First-principles data

r2SCAN predicts that an O atom (bonded to 1 In, 1 Ga and 2 Zn; 2.99 Å from the defect) at an O vacancy holding one H (charge -1; as H on metal; the missing O was bonded to 1 Ga and 3 Zn; nearest metals Zn at 2.0 Å, Ga at 2.0 Å, In at 2.1 Å, Zn at 2.8 Å and Ga at 2.9 Å) in a-InGaZnO₄ cooled at a rate of 3 × 10¹² K/s (remark: not checked against measurements; a learned potential made the glass; metals trap two of the electrons, and in HSE06 such forms are almost never as stable as charge +1; without the cell's charged background, about 0.2 eV higher per unit of positive charge; with the core hole its sign may differ) has an initial-state ΔBE(O 1s) vs. the O mean in the defect-free film of 0.41 eV and an initial-state O 1s core-level binding energy shift relative to the same atom in the defect-free structure of -0.10 eV. HSE06//r2SCAN+rVV10 predicts that α-quartz SiO2(0001) with 9.7 geminal silanols per nm², after replacing 0.7 OH per nm² by F (1.44 nm² cell) has a change in the vacuum level from the unmodified surface, with potentials aligned deep in the slab of 0.01 eV.